First-principles data

formula  space group  case  functional  result
alpha-Ti  P63/mmc  +2% uniaxial strain along [0001]  AM05  bulk resistivity × MFP, basal plane 13.29 10⁻¹⁶ Ω m²; c-axis resistivity–mean free path product 9.745 10⁻¹⁶ Ω m²; elastic strain energy 3.612 meV per atom; uniaxial stress σ (positive in tension) 3.128 GPa
InNiSn  P4/nmm, tetragonal  -  DFT (PBEsol)  bulk resistivity × MFP, basal plane 11.57 10⁻¹⁶ Ω m²; c-axis resistivity–mean free path product 17.46 10⁻¹⁶ Ω m²; polycrystalline Poisson's ratio ν (Hill average) 0.291; longitudinal sound velocity vl (polycrystalline) 4.146 km s⁻¹; transverse sound velocity vt of the polycrystalline aggregate 2.253 km s⁻¹; elastic Debye temperature θD 280.1 K
Zr₂AlIn  I4/mmm, tetragonal  in the unit cell of Zr₂ZnIn  DFT (PBEsol)  bulk resistivity × MFP, basal plane 9.503 10⁻¹⁶ Ω m²; c-axis resistivity–mean free path product 22.13 10⁻¹⁶ Ω m²
TaNiSi  F-43m  -2% biaxial strain in the (001) plane  r2SCAN+rVV10  bulk resistivity × MFP, basal plane 8.975 10⁻¹⁶ Ω m²; c-axis resistivity–mean free path product 10.37 10⁻¹⁶ Ω m²; elastic strain energy 11.90 meV per atom; mean in-plane normal stress in the tension-positive convention -6.614 GPa
BaTaRuAs₂  I-4m2, tetragonal  -  DFT (PBEsol)  bulk resistivity × MFP, basal plane 14.12 10⁻¹⁶ Ω m²; c-axis resistivity–mean free path product 70.08 10⁻¹⁶ Ω m²; polycrystalline Poisson's ratio ν (Hill average) 0.371; longitudinal sound velocity vl (polycrystalline) 3.736 km s⁻¹; transverse sound velocity vt of the polycrystalline aggregate 1.693 km s⁻¹; elastic Debye temperature θD 204.0 K
RuCu  I4₁/amd, tetragonal  -  DFT (r2SCAN)  bulk resistivity × MFP, basal plane 6.359 10⁻¹⁶ Ω m²; c-axis resistivity–mean free path product 7.463 10⁻¹⁶ Ω m²
Ti₂AlC  R-3m, rhombohedral  -  DFT (r2SCAN)  bulk resistivity × MFP, basal plane 12.79 10⁻¹⁶ Ω m²; c-axis resistivity–mean free path product 63.21 10⁻¹⁶ Ω m²
NbGe  P6₃/mmc, hexagonal  -  DFT (r2SCAN)  bulk resistivity × MFP, basal plane 9.252 10⁻¹⁶ Ω m²; c-axis resistivity–mean free path product 5.898 10⁻¹⁶ Ω m²
bcc tantalum metal  -  -0.5% (111) biaxial strain  DFT-LDA  bulk resistivity × MFP, basal plane 4.161 10⁻¹⁶ Ω m²; c-axis resistivity–mean free path product 4.120 10⁻¹⁶ Ω m²; elastic strain energy 0.613 meV per atom; mean in-plane normal stress in the tension-positive convention -1.399 GPa
Ta₂SiP  P4mm, tetragonal  in the unit cell of W₂SiP  DFT (r2SCAN)  bulk resistivity × MFP, basal plane 9.833 10⁻¹⁶ Ω m²; c-axis resistivity–mean free path product 25.35 10⁻¹⁶ Ω m²
Sc₃Zr  P4/mmm, tetragonal  -  DFT (r2SCAN)  bulk resistivity × MFP, basal plane 11.30 10⁻¹⁶ Ω m²
CaSc₂AlO  P4/mmm, tetragonal  -  DFT (PBEsol)  bulk resistivity × MFP, basal plane 17.78 10⁻¹⁶ Ω m²; c-axis resistivity–mean free path product 29.54 10⁻¹⁶ Ω m²; polycrystalline Poisson's ratio ν (Hill average) 0.209; longitudinal sound velocity vl (polycrystalline) 7.337 km s⁻¹; transverse sound velocity vt of the polycrystalline aggregate 4.448 km s⁻¹; elastic Debye temperature θD 559.8 K
BaPdInZn2  I4mm  -  DFT (PBEsol)  bulk resistivity × MFP, basal plane 14.83 10⁻¹⁶ Ω m²; c-axis resistivity–mean free path product 13.98 10⁻¹⁶ Ω m²; polycrystalline Poisson's ratio ν (Hill average) 0.407; longitudinal sound velocity vl (polycrystalline) 3.246 km s⁻¹; transverse sound velocity vt of the polycrystalline aggregate 1.288 km s⁻¹; elastic Debye temperature θD 153.1 K
rock-salt zirconium mononitride  -  -3% (111) biaxial strain  r2SCAN+D3(BJ)  bulk resistivity × MFP, basal plane 6.943 10⁻¹⁶ Ω m²; c-axis resistivity–mean free path product 6.890 10⁻¹⁶ Ω m²; elastic strain energy 31.58 meV per atom; mean in-plane normal stress in the tension-positive convention -14.95 GPa
tetragonal germanium phosphide  I4mm, tetragonal  -  optB88-vdW  bulk resistivity × MFP, basal plane 8.104 10⁻¹⁶ Ω m²; c-axis resistivity–mean free path product 76.38 10⁻¹⁶ Ω m²
MgAgCu₂  I4/mmm, tetragonal  -  DFT (r2SCAN)  bulk resistivity × MFP, basal plane 8.125 10⁻¹⁶ Ω m²; c-axis resistivity–mean free path product 7.624 10⁻¹⁶ Ω m²
Pt₃Ag₂Cu  P-3m1, trigonal  -  DFT (PBEsol)  bulk resistivity × MFP, basal plane 7.205 10⁻¹⁶ Ω m²; c-axis resistivity–mean free path product 15.09 10⁻¹⁶ Ω m²; polycrystalline Poisson's ratio ν (Hill average) 0.344; longitudinal sound velocity vl (polycrystalline) 4.345 km s⁻¹; transverse sound velocity vt of the polycrystalline aggregate 2.119 km s⁻¹; elastic Debye temperature θD 288.1 K
Rh₂ZnB₂  I4/mmm, tetragonal  -  DFT (PBEsol)  bulk resistivity × MFP, basal plane 15.05 10⁻¹⁶ Ω m²; c-axis resistivity–mean free path product 56.41 10⁻¹⁶ Ω m²; polycrystalline Poisson's ratio ν (Hill average) 0.293; longitudinal sound velocity vl (polycrystalline) 6.334 km s⁻¹; transverse sound velocity vt of the polycrystalline aggregate 3.427 km s⁻¹; elastic Debye temperature θD 516.7 K
barium metal  Im-3m, cubic  +3% biaxial strain in (001), no Poisson relaxation  r2SCAN+D3(BJ)-ATM  bulk resistivity × MFP, basal plane 26.81 10⁻¹⁶ Ω m²; c-axis resistivity–mean free path product 28.23 10⁻¹⁶ Ω m²; elastic strain energy 6.221 meV per atom; mean in-plane normal stress in the tension-positive convention 0.509 GPa
Sc₂TeS  R-3m, rhombohedral  -  DFT (PBEsol)  bulk resistivity × MFP, basal plane 24.76 10⁻¹⁶ Ω m²; polycrystalline Poisson's ratio ν (Hill average) 0.270; longitudinal sound velocity vl (polycrystalline) 5.463 km s⁻¹; transverse sound velocity vt of the polycrystalline aggregate 3.068 km s⁻¹; elastic Debye temperature θD 371.6 K
BaZnCu  P-6m2, hexagonal  -  DFT (PBEsol)  bulk resistivity × MFP, basal plane 12.15 10⁻¹⁶ Ω m²; c-axis resistivity–mean free path product 16.45 10⁻¹⁶ Ω m²
YAgNiGe2  I-4m2  -  DFT (PBEsol)  bulk resistivity × MFP, basal plane 16.67 10⁻¹⁶ Ω m²; c-axis resistivity–mean free path product 9.149 10⁻¹⁶ Ω m²; polycrystalline Poisson's ratio ν (Hill average) 0.319; longitudinal sound velocity vl (polycrystalline) 4.816 km s⁻¹; transverse sound velocity vt of the polycrystalline aggregate 2.481 km s⁻¹; elastic Debye temperature θD 319.8 K
LaPtNiAl  R3m, rhombohedral  -  DFT (r2SCAN)  bulk resistivity × MFP, basal plane 10.62 10⁻¹⁶ Ω m²; c-axis resistivity–mean free path product 16.19 10⁻¹⁶ Ω m²
InGaAsSb  P4mm, tetragonal  -  DFT (r2SCAN)  bulk resistivity × MFP, basal plane 11.99 10⁻¹⁶ Ω m²; c-axis resistivity–mean free path product 63.17 10⁻¹⁶ Ω m²
W₂GaSi₃  P4mm, tetragonal  -  DFT (PBEsol)  bulk resistivity × MFP, basal plane 14.14 10⁻¹⁶ Ω m²; c-axis resistivity–mean free path product 49.19 10⁻¹⁶ Ω m²; polycrystalline Poisson's ratio ν (Hill average) 0.207; longitudinal sound velocity vl (polycrystalline) 6.358 km s⁻¹; transverse sound velocity vt of the polycrystalline aggregate 3.863 km s⁻¹; elastic Debye temperature θD 530.0 K
BaSrNi₂Si₂  P4mm, tetragonal  -  DFT (PBEsol)  bulk resistivity × MFP, basal plane 13.16 10⁻¹⁶ Ω m²; c-axis resistivity–mean free path product 30.84 10⁻¹⁶ Ω m²; polycrystalline Poisson's ratio ν (Hill average) 0.216; longitudinal sound velocity vl (polycrystalline) 3.344 km s⁻¹; transverse sound velocity vt of the polycrystalline aggregate 2.012 km s⁻¹; elastic Debye temperature θD 229.3 K
ScTaP₂  R-3m, rhombohedral  in the unit cell of ScZrP₂  DFT (r2SCAN)  bulk resistivity × MFP, basal plane 14.72 10⁻¹⁶ Ω m²; c-axis resistivity–mean free path product 24.08 10⁻¹⁶ Ω m²
platinum  Fm-3m, cubic  uniaxial strain ∥ [111]: +3%, transverse dimensions constant  r2SCAN+rVV10  bulk resistivity × MFP, basal plane 3.539 10⁻¹⁶ Ω m²; c-axis resistivity–mean free path product 4.074 10⁻¹⁶ Ω m²; elastic strain energy 14.05 meV per atom; uniaxial stress σ (positive in tension) 9.671 GPa
TiIrCu₂  P4/mmm, tetragonal  -  DFT (r2SCAN)  bulk resistivity × MFP, basal plane 8.139 10⁻¹⁶ Ω m²; c-axis resistivity–mean free path product 23.30 10⁻¹⁶ Ω m²
hexagonal molybdenum phosphide  -  -  DFT (r2SCAN)  bulk resistivity × MFP, basal plane 12.96 10⁻¹⁶ Ω m²; c-axis resistivity–mean free path product 9.264 10⁻¹⁶ Ω m²
V₂MoAu  P4/mmm, tetragonal  in the unit cell of Ti₂MoAu  DFT (r2SCAN)  bulk resistivity × MFP, basal plane 8.977 10⁻¹⁶ Ω m²; c-axis resistivity–mean free path product 8.889 10⁻¹⁶ Ω m²
PdAu  P-3m1, trigonal  -  DFT (r2SCAN)  bulk resistivity × MFP, basal plane 7.735 10⁻¹⁶ Ω m²; c-axis resistivity–mean free path product 14.86 10⁻¹⁶ Ω m²